| Formula | System | Theory | Remark | Result |
|---|---|---|---|---|
| gas-phase SnF(NH2)2⁺ production via e⁻ + SnF(NH2)3 → SnF(NH2)2⁺ + NH2 + 2e⁻ | - | PBE0-D3(BJ)//ωB97X-D3(BJ) | not checked against measurements | thermodynamic energy threshold E_thr at 0 K 10.55 eV |
| complex of added hydrogen and a trivalent carbon center (back-bonded to three Si) near the interface in structural model 2 of SiO2-covered polar-face 4H-SiC | distance from interface 2 0.9 Å, within 4H-SiC, (000-1) C-face in contact with SiO2 | HSE06 hybrid DFT | one site in one model; shallow levels aren't counted; a lower structure may be missing | thermodynamically stable charge state over the entire 4H-SiC band gap 0.00 e |
| bilayer of α-In2Se3 (fourfold side down) on α-In2Se3 (fourfold side up) midway between AcBbA BaAcB and AcBbA CbBaC stacking | registry given bottom first, anions in caps | rev-vdW-DF2 | not checked against measurements; sensitive to the choice of valence shells | energy relative to AcBbA BaAcB stacking 15.60 meV per unit cell; van der Waals gap (distance between facing atomic planes) 3.172 angstrom |
| Si(100)-(2×1), with one OH and one H on each dimer, and every OH on the same side of the row | C atom (in CO; bonded to O, and to 2 Si of the surface) of reacted CO (inserted into a surface Si-Si bond), coverage 0.85 per nm² | r²SCAN on r²SCAN+rVV10 geometries | other products may be lower | Bader effective charge of carbon in the ground state -0.22 e |